Compound & Symmetry & System & measured & Theory & Remark & Result \\
\hline
α-HScO2 & Pnma & - & - & PBE & - & Hill shear modulus 57.60 GPa; Young's modulus (Voigt–Reuss–Hill average) 144.6 GPa; Hill-averaged Poisson ratio 0.255; polycrystalline P-wave velocity 7.393 km s⁻¹; S-wave velocity of the polycrystalline material 4.239 km s⁻¹ \\
ZrGe3O8 & C222, no. 21 & +1% biaxial strain parallel to (001) & - & PET-OMat-S (machine-learned potential) & - & strain energy 1.570 meV atom⁻¹; half-trace of the in-plane stress tensor (compression negative) 2.134 GPa \\
L10 NiFe & P4/mmm & - & - & LDA & without LO-TO splitting & highest phonon wavenumber at q = 0 (without LO–TO splitting) 311 cm^-1 \\
HfNbTi2O8 & Pm, no. 6 & +1.2% shear, axes [100] and [010] & - & RPBE & - & largest local magnetic moment (spin contribution) 0.297 μB \\
LaLuAl2O6 & Pmma & -1.2% biaxial strain in the (010) plane & - & PBE+D3(BJ) & - & directionally averaged hole effective mass (harmonic mean) 1.459 m0 \\
PbTiO3 & Amm2, no. 38 & - & - & RPBE & - & electron effective mass m* 1.10 m0 \\
LaYSc2O6 & P-6m2 & +3% uniaxial strain along [1-100] & - & PBE & - & average Poisson strain -1.001 % \\
Cd4SSeTe2 & P3m1, no. 156 & - & - & PBE & - & enthalpy of formation -0.51 eV per atom \\
GaB5N5P & P3m1, no. 156 & -2.4% biaxial strain parallel to (0001) & - & PET-OMat-S (machine-learned potential) & - & strain energy 15.44 meV atom⁻¹; half-trace of the in-plane stress tensor (compression negative) -13.87 GPa \\
AuIn2Sn2 & Aea2, no. 41 & +4.5% biaxial strain parallel to (001) & - & PBE & - & computed electronic band gap 0.00 eV \\
HgZnTe2 & P-4m2, no. 115 & - & - & Stillinger-Weber (force field) & without LO-TO splitting & highest phonon wavenumber at q = 0 (without LO–TO splitting) 260 cm^-1 \\
RuSi2 & Fm-3m, no. 225 & constrained to the CoSi2 lattice & - & rSCAN & - & D(E) averaged from about 0.2 eV below to about 0.2 eV above EF 0.552 states/eV per atom; mean magnitude of the group velocity on the Fermi surface 6.989 10⁵ m/s \\
Li3SbO4 & Pmn21, no. 31 & - & - & r2SCAN & doubtful: it includes the strain energy of another functional's geometry & enthalpy of formation -2.01 eV per atom \\
CuAu-ordered GaAlAs2 & P-4m2, no. 115 & - & - & PET-OMAD-S (machine-learned potential) & - & Debye temperature derived from elastic moduli 333.7 K \\
InGaSSe & P-6m2, no. 187 & uniaxial strain ∥ [0001]: -1% & - & HSE06@PBE & - & computed lowest direct band-gap energy E_dir 1.272 eV \\
AlNbO4 & Pbcn, no. 60 & -2.4% biaxial strain parallel to (001) & - & r2SCAN & without LO-TO splitting & highest phonon wavenumber at q = 0 (without LO–TO splitting) 890 cm^-1 \\
ZrO2 & Pca21, no. 29 & -3% (001) biaxial strain, out-of-plane dimension fixed & ZrO2 (phase not stated): band gap = 5.8 eV (gate oxide) & GW (G0W0@PBE) & - & computed electronic band gap 5.42 eV \\
InGa3O6 & Cm & - & - & GFN1-xTB (tight binding) & - & volume 11.9 Å³ per atom \\
SnSi7C8 & P3m1, no. 156 & uniaxial strain ∥ [11-20]: +3% & - & SevenNet-l3i5 (machine-learned potential) & - & volume 11.4 Å³ per atom \\
NbWMoSi6 & Fmm2, no. 42 & - & - & rev-vdW-DF2 & - & enthalpy of formation -0.34 eV per atom \\
HfTi3Si4 & Pmmm & +1% biaxial strain in the (010) plane & - & PBEsol & - & D(E) averaged from about 0.2 eV below to about 0.2 eV above EF 0.543 states/eV per atom; half-trace of the in-plane stress tensor (compression negative) 1.891 GPa \\
marcasite-type RuP2 & Pnnm, no. 58 & - & - & PBE & without LO-TO splitting & highest phonon wavenumber at q = 0 (without LO–TO splitting) 493 cm^-1 \\
BaBi2HfO6 & R32, no. 155 & external pressure of 6 GPa & - & PBE & - & computed lowest direct band-gap energy E_dir 0.283 eV \\
Al7Ga2P3As6 & Cm, no. 8 & uniaxial strain ∥ [100]: -4.5% & - & PET-OMAD-S (machine-learned potential) & - & strain energy 14.30 meV atom⁻¹; uniaxial stress (tension positive) -4.549 GPa \\